Calculated properties

Q: What does HSE06+D3(BJ) give for 1T-S2Ta (-1.2% biaxial strain in the (0001) plane)?
A: The calculated energy gap is 0.00 eV.